compound & symmetry & system & method & remark & principal ¹³⁷Ba hyperfine value (smallest in size) [MHz] & principal ¹³⁷Ba hyperfine value (middle in size) [MHz] & principal ¹³⁷Ba hyperfine value (largest in size) [MHz] \\
\hline
monoclinic HfO2 & P21/c & Ba on Hf's site next to W on Hf's site, charge -1, spin 1/2, about C1 symmetry, nucleus: Ba with 8 O at 2.36 to 3.36 Å, part of the defect, 3.69 Å from the atom with the most spin & HSE06 & the isotropic part lacks core polarization & -1.65 & -2.12 & -4.43 \\